{"formula": "CaSbO2Cl", "sg": "Cmcm", "xc": "r2SCAN", "Sb 5s orbital occupancy per atom": 1.5, "band center ε_5s − E_VBM of occupied Sb states [eV]": -6.31, "Sb 5p orbital occupancy per atom": 1.6, "band center ε_5p − E_VBM of occupied Sb states [eV]": -3.71, "O 2p orbital occupancy per atom": 5.1, "band center ε_2p − E_VBM of occupied O states [eV]": -3.24}
{"formula": "Ti2V2Al3", "sg": "Cmmm", "xc": "r2SCAN", "Ti 3d orbital occupancy per atom": 3.0, "band center ε_3d − EF of occupied Ti states [eV]": -1.41, "V 3d orbital occupancy per atom": 4.0, "band center ε_3d − EF of occupied V states [eV]": -1.50, "Al 3p orbital occupancy per atom": 2.4, "band center ε_3p − EF of occupied Al states [eV]": -3.20}
{"formula": "C9H8N3O5SV", "sg": "#11", "xc": "r2SCAN+rVV10", "N 2p orbital occupancy per atom": 3.3, "band center ε_2p − E_VBM of occupied N states [eV]": -5.36, "H 1s orbital occupancy per atom": 0.5, "band center ε_1s − E_VBM of occupied H states [eV]": -6.86, "S 3p orbital occupancy per atom": 3.7, "band center ε_3p − E_VBM of occupied S states [eV]": -4.25}
{"formula": "ZrIr6Zn5", "sg": "Cmmm", "xc": "r2SCAN", "Zr 4d orbital occupancy per atom": 3.1, "band center ε_4d − EF of occupied Zr states [eV]": -3.35, "Ir 5d orbital occupancy per atom": 8.3, "band center ε_5d − EF of occupied Ir states [eV]": -2.49, "Zn 3d orbital occupancy per atom": 9.9, "band center ε_3d − EF of occupied Zn states [eV]": -6.91}